amorphous Ga-Zn mixed oxide with a molar Ga-to-Zn ratio of 1:1, O atom (bonded to 1 Ga and 2 Zn; 2.86 Å from the defect) at an O vacancy holding one H (charge +1; as H on metal; the missing O was bonded to 2 Ga and 1 Zn; nearest metals Ga at 1.8 Å, Zn at 2.1 Å, Ga at 2.8 Å, Zn at 2.9 Å and Ga at 3.2 Å)
functional: r2SCAN
remark: not checked against measurements; a learned potential made the glass; without the cell's charged background, about 0.2 eV higher per unit of positive charge; with the core hole its sign may differ
initial-state oxygen 1s core-electron binding energy minus its mean value in the film without defects: -0.48 eV
initial-state ΔBE(O 1s) vs. the same atom without the defect: 0.01 eV

amorphous In-Ga-Zn oxide (In:Ga:Zn = 3:2:1), O atom (bonded to 3 In and 1 Ga; 2.92 Å from the defect) at an O vacancy holding one H (charge +1; as H on metal; the missing O was bonded to 2 In and 1 Ga; nearest metals In at 1.9 Å, In at 2.1 Å, Ga at 2.7 Å, Ga at 3.1 Å and Ga at 3.4 Å)
functional: r2SCAN
remark: not checked against measurements; a learned potential made the glass; without the cell's charged background, about 0.2 eV higher per unit of positive charge; with the core hole its sign may differ
initial-state oxygen 1s core-electron binding energy minus its mean value in the film without defects: 0.12 eV
initial-state ΔBE(O 1s) vs. the same atom without the defect: 0.09 eV

amorphous Ga-Zn mixed oxide with a molar Ga-to-Zn ratio of 1:2, O atom (bonded to 3 Ga; 2.64 Å from the defect) at an O vacancy holding one H (charge +1; as H on metal; the missing O was bonded to 1 Ga and 2 Zn; nearest metals Ga at 1.7 Å, Zn at 1.9 Å, Zn at 3.3 Å, Zn at 3.3 Å and Ga at 3.3 Å)
functional: r2SCAN
remark: not checked against measurements; a learned potential made the glass; without the cell's charged background, about 0.2 eV higher per unit of positive charge; with the core hole its sign may differ
initial-state oxygen 1s core-electron binding energy minus its mean value in the film without defects: 0.75 eV
initial-state ΔBE(O 1s) vs. the same atom without the defect: 0.08 eV

amorphous In-Ga-Zn oxide (In:Ga:Zn = 1:4:1), O atom (bonded to 1 In, 1 Ga and 2 Zn; 3.60 Å from the defect) at an O vacancy with one H 3.1 Å away (charge -1; as H on metal; the missing O was bonded to 3 Ga; the metals nearest to the vacant site are Ga at 1.6 Å, Ga at 2.3 Å, Ga at 2.6 Å, Ga at 3.0 Å and Zn at 3.2 Å)
functional: r2SCAN
remark: not checked against measurements; a learned potential made the glass; it may ionize in a larger cell; metals trap two of the electrons, and in HSE06 such forms are almost never as stable as charge +1; includes a lasting rearrangement of the glass; without the cell's charged background, about 0.2 eV higher per unit of positive charge; with the core hole its sign may differ
initial-state oxygen 1s core-electron binding energy minus its mean value in the film without defects: -0.26 eV
initial-state ΔBE(O 1s) vs. the same atom without the defect: -0.46 eV

amorphous In-Ga-Zn oxide (In:Ga:Zn = 1:2:1), O atom (bonded to 1 In, 1 Ga and 1 Zn; 3.05 Å from the defect) at an O vacancy (charge +2; the missing O was bonded to 1 In, 1 Ga and 1 Zn; nearest metals Zn at 2.4 Å, Ga at 2.8 Å, In at 2.9 Å, Ga at 3.1 Å and Ga at 3.2 Å)
functional: r2SCAN
remark: not checked against measurements; a learned potential made the glass; without the cell's charged background, about 0.2 eV higher per unit of positive charge; with the core hole its sign may differ
initial-state oxygen 1s core-electron binding energy minus its mean value in the film without defects: 0.62 eV
initial-state ΔBE(O 1s) vs. the same atom without the defect: 0.38 eV

amorphous In-Ga-Zn-O (In:Ga:Zn = 1:1:2), O atom (bonded to 3 Zn; to 1 In and 3 Zn without the defect; 3.08 Å from the defect) at an O vacancy with one H 3.4 Å away (charge -1; as H on metal; the missing O was bonded to 1 Ga and 3 Zn; the metals nearest to the vacant site are Zn at 1.5 Å, Ga at 1.6 Å, Zn at 2.8 Å, Zn at 3.3 Å and Zn at 3.4 Å)
functional: r2SCAN
remark: not checked against measurements; a learned potential made the glass; metals trap two of the electrons, and in HSE06 such forms are almost never as stable as charge +1; without the cell's charged background, about 0.2 eV higher per unit of positive charge; with the core hole its sign may differ
initial-state oxygen 1s core-electron binding energy minus its mean value in the film without defects: -0.76 eV
initial-state ΔBE(O 1s) vs. the same atom without the defect: -0.47 eV

amorphous InGaZnO₄ (a-InGaZnO₄), O atom (bonded to 1 In, 2 Ga and 1 Zn; 2.65 Å from the defect) at an O vacancy holding one H (charge -1; as H on metal; the missing O was bonded to 2 In and 1 Zn; nearest metals In at 1.8 Å, In at 1.9 Å, Zn at 2.2 Å, Ga at 2.8 Å and Ga at 3.0 Å)
functional: r2SCAN
remark: not checked against measurements; a learned potential made the glass; the structure isn't a minimum in HSE06; it may ionize in a larger cell; metals trap two of the electrons, and in HSE06 such forms are almost never as stable as charge +1; without the cell's charged background, about 0.2 eV higher per unit of positive charge; with the core hole its sign may differ
initial-state oxygen 1s core-electron binding energy minus its mean value in the film without defects: 0.04 eV
initial-state ΔBE(O 1s) vs. the same atom without the defect: -0.23 eV

amorphous In-Ga-Zn oxide (In:Ga:Zn = 1:3:2), O atom (bonded to 1 Ga and 2 Zn; 3.31 Å from the defect) at interstitial H (charge +1; as a hydroxyl; nearest metals Ga at 2.3 Å, Zn at 2.4 Å, Zn at 2.4 Å, Ga at 2.7 Å and Zn at 2.7 Å)
functional: r2SCAN
remark: not checked against measurements; a learned potential made the glass; without the cell's charged background, about 0.2 eV higher per unit of positive charge; with the core hole its sign may differ
initial-state oxygen 1s core-electron binding energy minus its mean value in the film without defects: -0.07 eV
initial-state ΔBE(O 1s) vs. the same atom without the defect: 0.07 eV

amorphous In-Zn mixed oxide with a molar In-to-Zn ratio of 1:2, O atom (bonded to 2 In and 2 Zn; 3.72 Å from the defect) at interstitial H (charge +1; as a hydroxyl; nearest metals Zn at 2.3 Å, Zn at 2.5 Å, In at 2.7 Å, In at 2.7 Å and In at 2.7 Å)
functional: r2SCAN
remark: not checked against measurements; a learned potential made the glass; without the cell's charged background, about 0.2 eV higher per unit of positive charge; with the core hole its sign may differ
initial-state oxygen 1s core-electron binding energy minus its mean value in the film without defects: -0.31 eV
initial-state ΔBE(O 1s) vs. the same atom without the defect: 0.21 eV

amorphous In-Ga mixed oxide with a molar In-to-Ga ratio of 1:5, O atom (neighbours Ga at 1.89 Å (which has 4 O), Ga at 1.90 Å (4 O), Ga at 2.02 Å (4 O); 1.98 Å from the defect) at an O vacancy (charge 0; the missing O was bonded to 3 Ga; nearest metals Ga at 1.5 Å, Ga at 1.7 Å, Ga at 1.9 Å, Ga at 3.6 Å and Ga at 3.6 Å)
functional: r2SCAN
remark: not checked against measurements; a learned potential made the glass; with the core hole its sign may differ
initial-state oxygen 1s core-electron binding energy minus its mean value in the film without defects: 0.12 eV
initial-state ΔBE(O 1s) vs. the same atom without the defect: 0.78 eV

amorphous In-Ga oxide (In:Ga = 1:2), O atom (bonded to 2 In and 1 Ga; 2.47 Å from the defect) at an O vacancy (charge 0; the missing O was bonded to 3 In and 1 Ga; nearest metals In at 1.7 Å, Ga at 2.1 Å, In at 2.3 Å, In at 2.4 Å and Ga at 3.0 Å)
functional: r2SCAN
remark: not checked against measurements; a learned potential made the glass; with the core hole its sign may differ
initial-state oxygen 1s core-electron binding energy minus its mean value in the film without defects: -0.04 eV
initial-state ΔBE(O 1s) vs. the same atom without the defect: 0.38 eV

amorphous In-Zn oxide (In:Zn = 2:1), O atom (bonded to 2 In and 2 Zn; 3.12 Å from the defect) at an O vacancy holding one H (charge -1; as H on metal; the missing O was bonded to 3 In; nearest metals In at 1.8 Å, In at 2.0 Å, In at 3.0 Å, In at 3.5 Å and Zn at 3.5 Å)
functional: r2SCAN
remark: not checked against measurements; a learned potential made the glass; it may ionize in a larger cell; metals trap two of the electrons, and in HSE06 such forms are almost never as stable as charge +1; includes a lasting rearrangement of the glass; without the cell's charged background, about 0.2 eV higher per unit of positive charge; with the core hole its sign may differ
initial-state oxygen 1s core-electron binding energy minus its mean value in the film without defects: -0.27 eV
initial-state ΔBE(O 1s) vs. the same atom without the defect: -0.39 eV